First-principles data

| Crystal | Symmetry | Case | Method | Remark | Result |
|---|---|---|---|---|---|
| Ti3RePd10Cu2 | Pmmm | - | BEEF-vdW | doubtful: it includes the strain energy of another functional's geometry | formation enthalpy -0.22 eV atom⁻¹ |
| Nb10Ga3Sn3 | P1 | neutral vacant gallium site (next to 2 Ga and 8 Nb), 32-atom cell | r²SCAN+SOC | - | D(E) averaged from about 0.4 eV below to about 0.4 eV above E_F 0.627 states/eV per atom |
| CaPd3Al2 | P6/mmm | - | PBEsol+DMFT | - | maximum PM-phase persistent d-shell moment 0.016 μB; largest unscreened (instantaneous) d-shell local moment 0.631 μB; quasiparticle mass enhancement 1.008 |
| IrFe6Ru2 | Immm | - | PET-OMat-S (machine-learned potential) | - | transverse wave speed c_T in a polycrystalline solid 3.140 km s⁻¹; Debye characteristic temperature from elastic data 454.6 K |
| Hf3Pt2Se10 | C2/m | sheet, 1 layer | vdW-DF-C09 | - | electron affinity χ 4.68 eV |
| (110) Pb3SnSe4 surface | P4/mmm | 6.1 Å film | DFT-PBEsol | - | electron affinity χ 3.22 eV |
| (110) InCu3O2 surface | Cmce | 11.4 Å film | DFT-PBEsol | - | surface energy γ 0.57 J/m2 |
| ScHfIrCo | F-43m | - | DFT-PBEsol | without LO-TO splitting | highest optical phonon frequency at Γ 255 1/cm |
| CsVP2S7 | C2 | - | DFT-PBEsol | - | largest single-site spin moment (m_max) 1.662 μB |
| Ba3W2O9 | R-3c | - | DFT-HSE06 | - | computed widest DOS gap near the Fermi level E_F 5.131 eV; computed HOMO-LUMO energy gap ΔE_HL 5.131 eV |
| V2IrCo2 | P4/mbm | - | SCAN+rVV10 | doubtful: it includes the strain energy of another functional's geometry | formation enthalpy -0.27 eV atom⁻¹ |
| LaTeSe2O | P4/nmm | (100) surface, 8.2 Å film | DFT-PBEsol | - | surface energy γ 0.66 J/m2 |
| CrAu12In3 | P4/mmm | neutral In vacancy (site 1 of 2), 32-atom cell | DFT-PBEsol | - | D(E) averaged from about 0.4 eV below to about 0.4 eV above E_F 0.380 states/eV per atom; spin polarization around the Fermi energy -0.84 %; largest single-site spin moment (m_max) 3.763 μB |
| CrPSe4 | P-1 | neutral Li interstitial, 36-atom cell, from the pure elements | MACE-MPA-0 (machine-learned potential) | doubtful: it includes the strain energy of another functional's geometry | energy of formation -1.43 eV |
| Ti2VAu | P42/mmc | manganese-for-titanium substitution, 1 in 16 | r²SCAN+rVV10 | doubtful: the cells may be in different spin or electronic states, so their differences needn't come from the stated change | D(E) averaged from about 0.4 eV below to about 0.4 eV above E_F 0.844 states/eV per atom; net spin magnetisation per cell 6.977 μB |
| Pt5Ag3 | C2/m | lithium-for-silver substitution (site 1 of 2), 1 in 9 | DFT-r2SCAN | - | length of lattice vector a 12.22 angstrom; b 2.767 angstrom; c-axis length 9.356 angstrom; mean dopant–neighbour distance over the 12 closest atoms 2.798 angstrom; ΔV/V (per-atom volumes) -1.052 % |